## TaV4B6 [Cmmm]
r2SCAN results
absorption of a small sphere in water (400 to 700 nm): 13 μm²/μm³
absorption of a small sphere in water (700 to 1350 nm): 4.8 μm²/μm³

## Hf4PdAl [I422]
r2SCAN results
absorption of a small sphere in water (400 to 700 nm): 18 μm²/μm³
absorption of a small sphere in water (700 to 1350 nm): 4.4 μm²/μm³

## Y2Ir3Ge5 [Ibam]
r2SCAN results
absorption of a small sphere in water (400 to 700 nm): 12 μm²/μm³
absorption of a small sphere in water (700 to 1350 nm): 6.3 μm²/μm³

## Li3Pd3Zn2 [R3m]
r2SCAN results
absorption of a small sphere in water (400 to 700 nm): 26 μm²/μm³
absorption of a small sphere in water (700 to 1350 nm): 3.9 μm²/μm³

## Sc4IrAg [F-43m]
r2SCAN results
absorption of a small sphere in water (400 to 700 nm): 17 μm²/μm³
absorption of a small sphere in water (700 to 1350 nm): 4.9 μm²/μm³

## YZr2Cu4Ge4 [Immm]
r2SCAN results
absorption of a small sphere in water (400 to 700 nm): 11 μm²/μm³
absorption of a small sphere in water (700 to 1350 nm): 4.8 μm²/μm³

## SrRhAl3 [P4/nmm]
r2SCAN results
absorption of a small sphere in water (400 to 700 nm): 20 μm²/μm³
absorption of a small sphere in water (700 to 1350 nm): 4.9 μm²/μm³

## GaAl3 [Pmmm]
r2SCAN results
absorption of a small sphere in water (400 to 700 nm): 2.2 μm²/μm³
absorption of a small sphere in water (700 to 1350 nm): 0.84 μm²/μm³